[DFT (r2SCAN)] Rh2HfSn (Fm-3m) (remark: elastically unstable): ρ = 12.4 g/cc
[DFT (r2SCAN)] B-type samarium(III) oxide (remark: 4f levels left out): ρ = 7.74 g/cc; vs lab value: density = 7.43 g/cm³ (monoclinic)
[DFT (r2SCAN)] CoPt (Pmma): ρ = 15.8 g/cc; vs lab value: CoPt (P4/mmm): density = 15.5 g/cm³
[r²SCAN+rVV10] C40H26K2O8 (C2/c): ρ = 1.68 g/cc
[DFT (r2SCAN)] V12Al3Ge (Pmmm): ρ = 5.75 g/cc
[DFT (r2SCAN)] Ca3Mg3In2Ga (P-62m): ρ = 3.45 g/cc
[DFT (r2SCAN)] CoV3S6 (P6322): ρ = 4.28 g/cc
[DFT (r2SCAN)] A15 Nb3Ge (Pm-3n): ρ = 8.56 g/cc; vs lab value: density = 8.47 g/cm³ (β-W type, X-ray density)
[DFT (r2SCAN)] UCu4Al8 (I4/mmm): ρ = 6.00 g/cc; vs lab value: density = 5.89 g/cm³ (CeMn4Al8 type, pycnometry)
[r²SCAN+U] LiVO(PO4)·2H2O (Cmce): ρ = 2.65 g/cc
[DFT (r2SCAN)] Ba2Au3Ga4Ge (P-4m2): ρ = 8.89 g/cc
[DFT (r2SCAN)] MgPd6Sb (P4/mmm): ρ = 10.4 g/cc
[r²SCAN+U] CrV3Sb2(PO4)6 (P1): ρ = 3.61 g/cc
[r²SCAN+U] Sr2NiF6 (P4_2/mnm): ρ = 3.96 g/cc
[r²SCAN+rVV10] Pr3RuCl3 (Pnma): ρ = 5.89 g/cc
[r²SCAN+U+rVV10] albertiniite (FeSO3·3H2O): ρ = 2.52 g/cc; vs lab value: density = 2.55 g/cm³
[DFT (r2SCAN)] Sr2BiGaO6 (I4/m): ρ = 7.02 g/cc
[DFT (r2SCAN)] Ga2Sn3 (I4/mmm) (remark: elastically unstable): ρ = 6.95 g/cc
[DFT (r2SCAN)] Na6FeS4 (P6_3mc): ρ = 2.27 g/cc
[r²SCAN+rVV10] BaNiBiAs (P4/nmm): ρ = 7.48 g/cc
[DFT (r2SCAN)] Hf2(PO4)2(SeO4) (Cc): ρ = 4.33 g/cc
[r²SCAN+rVV10] Y2AgAuS4 (P-6m2): ρ = 4.81 g/cc
[DFT (r2SCAN)] La2Pd4Sn3Bi (P-4m2): ρ = 9.01 g/cc
[DFT (r2SCAN)] CaCuScS3 (Cmcm) (remark: elastically unstable): ρ = 3.58 g/cc